First-principles data

| formula | space group | system | functional | remark | result |
|---|---|---|---|---|---|
| Ta$_4$NiPt | I422, tetragonal | - | r2SCAN | - | DOS near E$_F$ (about ±0.4 eV) 0.742 states/eV per atom; Hill-averaged shear modulus G$_H$ 106.0 GPa; E$_{VRH}$ 277.3 GPa; enthalpy of mixing ΔH$_{mix}$ from the I4/mcm end members Ta$_2$Ni and Ta$_2$Pt -5.224 meV per atom; Hill-averaged Poisson ratio 0.308; polycrystalline longitudinal elastic wave velocity v$_l$ 4.834 km s⁻¹ |
| V-phase Sc$_2$AlSi$_2$ | - | neutral Si-on-Sc antisite defect, 30-atom cell | r2SCAN | - | DOS near E$_F$ (about ±0.4 eV) 0.374 states/eV per atom |
| A15 V$_3$Pd | - | Mo dopant on a vanadium site, 16.7% Mo | LDA | - | DOS near E$_F$ (about ±0.4 eV) 1.310 states/eV per atom |
| G-phase Ti$_6$Co$_7$Al$_{16}$ | - | neutral Co vacancy (site 1 of 2), 29-atom cell | LDA | - | DOS near E$_F$ (about ±0.4 eV) 0.711 states/eV per atom |
| AlB2-type HfB$_2$ | P6/mmm, hexagonal | - | LDA | - | DOS near E$_F$ (about ±0.4 eV) 0.095 states/eV per atom |
| MgY$_2$Al | P4/mmm, tetragonal | neutral Al vacancy, 32-atom cell | HSE06 | - | DOS near E$_F$ (about ±0.4 eV) 0.636 states/eV per atom |
| HfZrSe2Te2 | P3m1 | - | HSE06+D3(BJ) | - | DOS near E$_F$ (about ±0.4 eV) 0.137 states/eV per atom |
| TlPdF$_3$ | Pm$\bar{3}$m, cubic | - | mTASK | - | DOS near E$_F$ (about ±0.4 eV) 0.257 states/eV per atom |
| V$_6$IrGa | Pm$\bar{3}$, cubic | - | HSEsol | - | DOS near E$_F$ (about ±0.4 eV) 0.644 states/eV per atom |
| Ti$_6$Ir$_7$Al$_{16}$ | Fm$\bar{3}$m, cubic | As dopant on an Al site (13-fold site), 1 in 16 | r2SCAN | - | DOS near E$_F$ (about ±0.4 eV) 0.410 states/eV per atom |
| YNiCu | Pmma, orthorhombic | - | SG4 | - | DOS near E$_F$ (about ±0.4 eV) 0.689 states/eV per atom |
| GeSiCSn | Cm, monoclinic | Ga dopant on a Si site (site 3 of 3), 16.7% Ga | PBEsol | - | DOS near E$_F$ (about ±0.4 eV) 0.137 states/eV per atom |
| LaRh4Ge2 | P42/mnm | - | PBEsol | - | DOS near E$_F$ (about ±0.4 eV) 0.698 states/eV per atom |
| Pt6CuIn | P4/mmm | neutral Pt vacancy (next to 4 Cu and 8 Pt), 32-atom cell | PBEsol | doubtful: the average over energy may be far from the value at the Fermi level itself, and can even change the other way | DOS near E$_F$ (about ±0.4 eV) 0.834 states/eV per atom |
| LiRhGa2 | Fm-3m | neutral Rh vacancy, 64-atom cell | r2SCAN | - | DOS near E$_F$ (about ±0.4 eV) 0.332 states/eV per atom |
| ZrTi2Ni9 | C2/m | Mg substituting for Ti, 1 in 6 | HSE06 | - | DOS near E$_F$ (about ±0.4 eV) 0.261 states/eV per atom |
| Ti$_{12}$Zn$_3$Sn | Im$\bar{3}$m, cubic | - | HSE06 | - | DOS near E$_F$ (about ±0.4 eV) 0.779 states/eV per atom |
| TaWMoP3 | R3 | Zr substituting for Ta, 1 in 4 | LDA | - | DOS near E$_F$ (about ±0.4 eV) 0.452 states/eV per atom |
| WAl$_5$ | P6$_3$22, hexagonal | As dopant on an Al site (site 3 of 3), 2.5% As | PBEsol | - | DOS near E$_F$ (about ±0.4 eV) 0.220 states/eV per atom |
| InNiO$_3$ | Pnma, orthorhombic | - | HSE06 | - | DOS near E$_F$ (about ±0.4 eV) 0.096 states/eV per atom; spin polarization P close to the Fermi level 100 %; maximum local spin moment 1.163 μB |
| TiW$_7$ | P4/mmm, tetragonal | vanadium dopant on a Ti site, 1 in 4 | r2SCAN+SOC | - | DOS near E$_F$ (about ±0.4 eV) 0.386 states/eV per atom |
| CsAgCl$_3$ | I4/mmm, tetragonal | neutral Ag vacancy (4-fold site), 40-atom cell | r2SCAN+SOC | - | DOS near E$_F$ (about ±0.4 eV) 0.272 states/eV per atom |
| Ca$_6$RhPt | P$\bar{3}$1c, trigonal | - | HSE06 | - | DOS near E$_F$ (about ±0.4 eV) 0.461 states/eV per atom |
| CaNi2In2 | I4/mmm | - | HSEsol | - | DOS near E$_F$ (about ±0.4 eV) 0.445 states/eV per atom |
| Zr$_3$PtNi$_2$Zn$_3$ | P31m, trigonal | neutral Ni vacancy, 27-atom cell | HSE06 | - | DOS near E$_F$ (about ±0.4 eV) 0.538 states/eV per atom |
| β-Mn-type Mo$_3$Al$_2$C | - | Zr dopant on a Mo site, 1 in 12 | WC | - | DOS near E$_F$ (about ±0.4 eV) 0.602 states/eV per atom |
| rocksalt InTe | - | - | r2SCAN | - | DOS near E$_F$ (about ±0.4 eV) 0.432 states/eV per atom |
| NbW3Ni4Ge4 | Pm | - | rMS-RPBEl | - | DOS near E$_F$ (about ±0.4 eV) 0.456 states/eV per atom |
| SrAu$_{11}$Cu | P$\bar{1}$, triclinic | neutral H at an interstitial site, 26-atom cell | r2SCAN | - | DOS near E$_F$ (about ±0.4 eV) 0.247 states/eV per atom |
| Ir2Al3 | P-3m1 | neutral Al vacancy (6-fold site), 45-atom cell | HSE06 | - | DOS near E$_F$ (about ±0.4 eV) 0.407 states/eV per atom |
| Ba$_2$SrInO | P4/mmm, tetragonal | neutral In vacancy, 40-atom cell | r2SCAN | - | DOS near E$_F$ (about ±0.4 eV) 0.544 states/eV per atom |
| Co$_3$Al | Fm$\bar{3}$m, cubic | Fe dopant on a Co site (next to 4 Al and 4 Co), 1 in 24 | HSE06 | - | DOS near E$_F$ (about ±0.4 eV) 0.326 states/eV per atom; spin polarization P close to the Fermi level -34.88 %; total magnetic moment per cell 44.18 μB; maximum local spin moment 3.062 μB |